| Crystal | Symmetry | System | Theory | Remark | Result |
|---|---|---|---|---|---|
| reaction (SiH3)2O(g) → SiH2(OSiH3)(g) + H(g) | - | - | r2SCAN-D4//ωB97X-D3(BJ) | not checked against measurements | bond dissociation energy at 0 K 3.75 eV |
| GaMe3 adsorbed on bare Pd(111) | - | coverage 0.95 per nm², reacted: split into GaCH3 (on Pd) and 2 × CH3 (on Pd), 2 Ga-C bonds opened | rev-vdW-DF2 | the same calculation in r2SCAN+rVV10 missed its lab check | energy of reactive adsorption from the gas phase, negative for exothermic adsorption -2.62 eV |
| unsupported 8-cation-layer (011) slab cleaved from ferroelectric o-ZrO2 (Pca21) | - | polar axis ∥ c, double-sided NH3 adsorption at 1 per 38 Å² per face | r2SCAN on r2SCAN+rVV10 geometries | not checked against measurements; includes the effect of the field from its faces' net charge; it may have no barrier to the lower form; rough, as the bare film leaves this phase; only metastable | total-energy change on adsorption per NH3 added to the pristine slab (negative if stabilizing) -0.230 eV |
| aqueous cleavage of the Si-O bond of SiF2-O in the ring SiF2O(SiH2O)2 (a cluster model of strained SiO2) by HF with H3O⁺ | - | 3 extra explicit H2O, [preassociated etchant] = 1 M, associative mechanism | ωB97M-V/SMD//B3LYP-D4 | this method missed its lab check; in ωB97M-V/SMD it lies below a neighboring minimum, so is no barrier from that side | relative Gibbs energy of TS2 (hydrogen transfer, 25 °C, separated reactants as zero) 37.6 kJ/mol; ΔG(separated reactants → Si-O cleavage TS3) at 25 °C 32.3 kJ/mol |
| a-TiO2 with an OH site density of 4.1 sites/nm² | - | tricarbonyl(trimethylenemethane)ruthenium adsorbed on a full inhibitor layer of butanethiol (bound by BuSH + OH* → C4H9S* + H2O; 2.7 per nm²), 1.46 nm² of surface per supercell | transition-state theory on HSE06-D3(BJ)//r2SCAN+rVV10 | not checked against measurements; one patch of a glass that a learned potential made; with estimated vibrations | Arrhenius activation energy of molecular desorption at 250 °C 0.72 eV; log10 of the molecular desorption rate constant in s⁻¹ at 150 °C 9.0; log10 of the molecular desorption rate constant in s⁻¹ at 250 °C 10.6; log10 of the molecular desorption rate constant in s⁻¹ at 350 °C 11.7 |
| clean W(110) | - | reaction Cl* + SiMe3* → SiMe3Cl (ligand's removal by a reducing agent's fragment; following SiMe3Cl → SiMe3* + Cl*; the grafted Si is bonded to three W of the surface), slab model with a 1.13 nm² lateral cell | r2SCAN+rVV10 | - | Bader charge of the reacting Si atom at the transition state 2.69 e; Bader charge of the reacting Cl atom at the transition state -0.75 e |
| InP | F-43m | in shear on (001) along [110], other stresses relaxed | r2SCAN meta-GGA | - | strain energy at 1.4% shear strain 0.7 meV atom⁻¹; strain energy at 3.5% shear strain 4.5 meV atom⁻¹; strain energy at 7% shear strain 18.0 meV atom⁻¹; strain energy at 10.5% shear strain 40.1 meV atom⁻¹; strain energy at 14% shear strain 70.6 meV atom⁻¹; strain energy at 17.5% shear strain 108.7 meV atom⁻¹ |
| diamond cubic Si | Fd-3m | Ga on Si's site next to interstitial Fe, charge +1, spin 2, about Cs symmetry, nucleus: Si with 4 Si at 2.35 to 2.36 Å, 4.8 Å from the atom with the most spin, mean of 2 alike | r2SCAN on HSE06 geometries | - | site spin magnetisation (Voronoi-cell integration) 0.037 electrons |
| tetragonal P42/nmc HfO2 with In substituting 12.5% of the cation sites and charge-compensating vacancies on 3.12% of the O sites | - | stress-free, Hf28In4O62 SQS supercell, one configuration | r2SCAN meta-GGA | not checked against measurements; the tetragonal cell is distorted, and is tetragonal only on average | shortest edge length of the pseudo-cubic unit cell 5.091 Å; intermediate pseudocubic lattice constant 5.095 Å; longest pseudocubic lattice constant 5.148 Å |
| Ni2Si | Pnma, #62 | Ni vacancy | r2SCAN meta-GGA | not checked against measurements | activation volume of migration along the c axis 2.9 Å3; Vineyard attempt frequency along c 3.3 THz; magnitude of the imaginary frequency at the saddle point along c 4.1 THz |
| bare Mo(110) | - | reaction Hf(NMe2)4 → C8H23HfN4* + H* (by C-H scission; Hf(NMe2)4 = tetrakis(dimethylamido)hafnium) at a full inhibitor layer of pyridine (bound by pyridine → C5H4N* + ½ H2; 4.6 per nm²), less one molecule per cell,, 1.54 nm² cell, gas at 10 Pa | transition-state theory on r2SCAN+rVV10 | not checked against measurements; with estimated vibrations | Arrhenius E_a of the reaction from the adsorbed state at 250 °C 0.77 eV; log10 of the prefactor of the reaction from the adsorbed state in s⁻¹ at 250 °C 9.1; log10 k_fwd (k_fwd in s⁻¹, adsorbed reactant) at 250 °C 1.6; log10 of the reverse rate constant in s⁻¹ at 250 °C 7.1; log10 of the reactive sticking coefficient at 250 °C -11.6 |
| aqueous cleavage of the B-O bond of [B(OH)3-OSiH3]⁻ (a cluster model of borosilicate glass) by F⁻ | - | 3 additional explicit water molecules, 1 M etchant, dissociative pathway | ωB97M-V/SMD//B3LYP-D4 | this method missed its lab check; continuum solvation is poor at so high a charge | E_elec(RC) rel. to isolated reactants -43.4 kJ/mol; electronic energy of the first transition state relative to the separated reactants (B-O breaks) -7.8 kJ/mol; electronic energy of the intermediate relative to the separated reactants (with the bond broken and nothing in its place) -39.0 kJ/mol; electronic energy at the second saddle point (forming B···F bond) with the separated reactants taken as zero -12.1 kJ/mol; electronic energy of the exit-channel complex relative to the separated-reactant asymptote -31.1 kJ/mol |
| bare Co(0001) | - | surface Co atom (bonded to 9 Co, and to N of the adsorbate; 0.2 Å above the adsorbate-free surface's top heavy atom; one of 2 alike) beside intact adsorbed SiMe2(NMe2)2, coverage 1.19 per nm² | r2SCAN on r2SCAN+rVV10 geometries | - | initial-state Bader charge of Co (no core hole) 0.12 e; final-state Bader charge of Co, including the core-hole charge 0.02 e; ground-state local spin moment of Co 1.86 Bohr magnetons; local spin moment m_s(Co) with the core hole present 0.56 Bohr magnetons |
| reaction MoF4Cl2(g) + e⁻ → MoF3Cl2(g) + F⁻(g) | - | - | r2SCAN-D4//ωB97X-D3(BJ) | not checked against measurements | thermochemical threshold at 0 K 0.40 eV |
| MgO | - | Mg vacancy, global-minimum configuration found for each charge state | HSE06 hybrid DFT | not checked against measurements | relaxation volume in charge state -1 with the Fermi level at the valence band maximum 2.9 Å3; ΔV_rel (q = -1, E_F = E_C) -7.4 Å3 |
| non-crystalline In–Ga–Zn oxide with [In]:[Ga]:[Zn] = 2:1:3 | - | Zn atom (bonded to 5 O; 2.94 Å from the defect) at an O vacancy (charge +2; the missing O was bonded to 2 In, 1 Ga and 1 Zn; nearest metals In at 2.4 Å, In at 2.5 Å, Zn at 2.6 Å, Ga at 2.8 Å and Zn at 2.9 Å) | LAK on r2SCAN geometries | such values missed their lab check; a learned potential made the glass | nuclear quadrupole coupling constant C_Q of ⁶⁷Zn 12.7 MHz |
| EtOH adsorbed on β-Si3N4(0001) with 6.0 OH and 6.0 NH per nm² | - | molecular adsorbate, areal density 0.67 nm⁻² | RPA+rSE@PBEsol//r2SCAN+rVV10 | not checked against measurements; the surface is metastable, as it has a lower form | ΔE_ads (negative means binding) -0.74 eV |
| reaction GaBr(g) → Ga(g) + Br(g) | - | - | r2SCAN-D4//ωB97X-D3(BJ) | not checked against measurements | bond dissociation energy at 0 K 4.25 eV |
| bare Ru(0001) | - | reaction MoO2Cl2 → MoO2Cl* + Cl* at a full inhibitor layer of ethanol (bound by EtOH → C2H5O* + ½ H2; 5.7 per nm²), 1.57 nm² cell | optB88-vdW//r2SCAN+rVV10 | not checked against measurements; the inhibitors move aside, over an unknown barrier; the top may be a constrained point on the way into the layer | apparent activation energy relative to the separated reactants -0.10 eV |
| gaseous BH(NMe2)2 | - | name: bis(dimethylamino)borane | binary-encounter-Bethe (BEB) theory on Hartree-Fock orbitals with an ωB97M-V threshold | not checked against measurements | total electron-impact ionization cross section at the peak 17.5 Å²; incident electron energy at maximum ionization cross section 76 eV |
| electron-induced dipolar dissociation of gaseous SiHBr into H⁻ and SiBr⁺ | - | - | ωB97M-V//ωB97X-D3(BJ) | not checked against measurements | thermochemical threshold at 0 K 9.46 eV |
| orthorhombic GeSe | - | O-for-Se substitution | r2SCAN+rVV10 with HSE06 band edges | a charge may not be stable; a further charge may be stable | highest stable charge state 0.00 e; lowest stable defect charge state -2 e |
| CsCl-type MgRh | Pm-3m | r2SCAN structure | r2SCAN meta-GGA | - | product of bulk resistivity and electron mean free path, ρ₀λ, for constant mean free path 7.73 ×10⁻¹⁶ Ω m² |
| lattice diffusion of C in fcc Rh | - | - | DFT (PBEsol) | the same calculation in r2SCAN missed its lab check | migration barrier of the interstitial C 1.82 eV |